Computed values

Formula  Space group  Method  Result
wurtzite SiGe  P63mc  GFN1-xTB (tight binding)  energy relative to the R-3m structure 31.76 meV/atom
WMo7N8  P3m1  DFT-PBE  density of states within about 0.4 eV of the Fermi level 0.394 states/eV per atom
ScYAl2O6  P-3m1  DFT-HSE06  theoretical band gap 5.68 eV
Mg2Sb  Fm-3m  PET-OMAD-S (machine-learned potential)  elastic constant C11 27.85 GPa; elastic constant C12 44.37 GPa; elastic constant C44 -21.04 GPa